## Zr3Ti3Ge2P (P-62m), Nb incorporated on the Ti sublattice, 1 in 9
DFT-r2SCAN results
substitution energy E_sub: 0.50 eV

## titanium niobium tungsten nitride (TiNbW2N4) (Amm2), O incorporated on the N sublattice (next to 2 Nb, 1 Ti and 3 W), 1 in 12
DFT-PBEsol results
substitution energy E_sub: 0.05 eV